Simulation summary

Compound; Symmetry; Case; Theory; Remark; Frequency of the lowest Γ-point optical mode (negative values denote imaginary frequencies) [1/cm]
Fe7Pt; Cmmm; -; EAM (force field); -; 105.8
epsilon-FeSi; P2_13; at 4 gigapascals; PET-OMAD-S (machine-learned potential); -; 202.9
Ca2ZrTiO6; P4mm; -; MACE-MPA-0 (machine-learned potential); doubtful: it relaxed to a cell whose proportions differ from the given one's by over 8%; 90.83
InGa2As3; I-4m2; (001)-plane biaxial strain: +2.4%, cell clamped out of plane; GFN1-xTB (tight binding); -; 43.17